Computed values

With r²SCAN + spin-orbit coupling, we obtain for positive charge carriers (holes) in skutterudite iridium triantimonide (remark: The undoped crystal's own electrons and holes change the coefficient by 10 μV/K or more up to 10¹⁸ per cm³ at 600 K and up to 10¹⁸ at 900 K, and the second set's often at heavier doping and lower temperature too. Those values hang on the gap, and on giving electrons and holes the same relaxation time. HSE06 gives these bands a gap of 0.70 eV) a S (600 K, doping 1e+18 cm⁻³) of 257 uV/K, a S (600 K, doping 1e+19 cm⁻³) of 117 uV/K and a S (600 K, doping 1e+20 cm⁻³) of 50 uV/K. Calculations on holes in Be2SnSiAs4 (I-4) with HSE06 + spin-orbit coupling yield a S (600 K, doping 1e+18 cm⁻³) of 516 uV/K, a S (600 K, doping 1e+19 cm⁻³) of 326 uV/K, a S (600 K, doping 1e+20 cm⁻³) of 170 uV/K and a S (600 K, doping 1e+21 cm⁻³) of 68 uV/K. Calculations on holes in BaHfS3 (Pnma) with HSE06 + spin-orbit coupling yield a S (600 K, doping 1e+18 cm⁻³) of 713 uV/K, a S (600 K, doping 1e+19 cm⁻³) of 516 uV/K, a S (600 K, doping 1e+20 cm⁻³) of 328 uV/K and a S (600 K, doping 1e+21 cm⁻³) of 166 uV/K. With r²SCAN + spin-orbit coupling, we obtain for negative charge carriers (e⁻) in strontium titanium trioxide (No. 99) a S (600 K, doping 1e+18 cm⁻³) of -666 uV/K, a S (600 K, doping 1e+19 cm⁻³) of -469 uV/K, a S (600 K, doping 1e+20 cm⁻³) of -283 uV/K and a S (600 K, doping 1e+21 cm⁻³) of -136 uV/K. Calculations on positive charge carriers (holes) in rubidium bromate (No. 160) with r²SCAN + spin-orbit coupling yield a S (600 K, doping 1e+18 cm⁻³) of 732 uV/K, a S (600 K, doping 1e+19 cm⁻³) of 534 uV/K, a S (600 K, doping 1e+20 cm⁻³) of 338 uV/K and a S (600 K, doping 1e+21 cm⁻³) of 165 uV/K. Calculations on negative charge carriers (e⁻) in Hf1 N4 Ti2 (No. 63) with HSE06 + spin-orbit coupling yield a S (600 K, doping 1e+18 cm⁻³) of -12 uV/K, a S (600 K, doping 1e+19 cm⁻³) of -16 uV/K, a S (600 K, doping 1e+20 cm⁻³) of -45 uV/K and a S (600 K, doping 1e+21 cm⁻³) of -34 uV/K. Calculations on positive charge carriers (holes) in Br2 F10 Ge1 (No. 14) with r²SCAN + spin-orbit coupling (remark: The holes are so heavy that they may hop rather than move in bands, which the calculation assumes) yield a S (600 K, doping 1e+18 cm⁻³) of 837 uV/K, a S (600 K, doping 1e+19 cm⁻³) of 638 uV/K, a S (600 K, doping 1e+20 cm⁻³) of 440 uV/K and a S (600 K, doping 1e+21 cm⁻³) of 241 uV/K. Calculations on negative charge carriers (e⁻) in In1 La3 O6 (No. 36) with HSE06 + spin-orbit coupling yield a S (600 K, doping 1e+18 cm⁻³) of -505 uV/K, a S (600 K, doping 1e+19 cm⁻³) of -310 uV/K and a S (600 K, doping 1e+20 cm⁻³) of -134 uV/K. Calculations on negative charge carriers (e⁻) in Be1 Cd4 Te5 (No. 82) with r²SCAN + spin-orbit coupling yield a S (600 K, doping 1e+18 cm⁻³) of -315 uV/K, a S (600 K, doping 1e+19 cm⁻³) of -140 uV/K and a S (600 K, doping 1e+20 cm⁻³) of -47 uV/K. With r²SCAN + spin-orbit coupling, we obtain for electrons in HgCdTe2 (P3m1) (remark: The undoped crystal's own electrons and holes change the coefficient by 10 μV/K or more up to 10¹⁸ per cm³ at 600 K and up to 10¹⁹ at 900 K, and the second set's often at heavier doping and lower temperature too. Those values hang on the gap, and on giving electrons and holes the same relaxation time. r2SCAN usually makes a gap too narrow. HSE06 gives these bands a gap of 0.34 eV) a S (600 K, doping 1e+18 cm⁻³) of -97 uV/K and a S (600 K, doping 1e+19 cm⁻³) of -79 uV/K. With r²SCAN + spin-orbit coupling, we obtain for negative charge carriers (e⁻) in Ag2 Ge1 S4 Sr1 (No. 23) (remark: The undoped crystal's own electrons and holes change the coefficient by 10 μV/K or more up to 10¹⁸ per cm³ at 900 K, and the second set's often at heavier doping and lower temperature too. Those values hang on the gap, and on giving electrons and holes the same relaxation time. r2SCAN usually makes a gap too narrow. HSE06 gives these bands a gap of 1.41 eV) a S (600 K, doping 1e+18 cm⁻³) of -446 uV/K, a S (600 K, doping 1e+19 cm⁻³) of -257 uV/K and a S (600 K, doping 1e+20 cm⁻³) of -123 uV/K. With HSE06 + spin-orbit coupling, we obtain for negative charge carriers (e⁻) in P1 S2 Sc1 Se2 (No. 2) a S (600 K, doping 1e+18 cm⁻³) of -616 uV/K, a S (600 K, doping 1e+19 cm⁻³) of -418 uV/K, a S (600 K, doping 1e+20 cm⁻³) of -223 uV/K and a S (600 K, doping 1e+21 cm⁻³) of -58 uV/K.